Simulation summary

[HSE06 on r²SCAN geometries] low-density a-InGaZnO4 (ρ = 4.75 g/cm³), O atom (bonded to 2 In, 1 Ga and 1 Zn at 1.85 to 2.26 Å), defect-free, quenched sample 8 (remark: such values missed their lab check; a learned potential made the glass): C_Q (e²qQ/h) of ¹⁷O = 3.66 MHz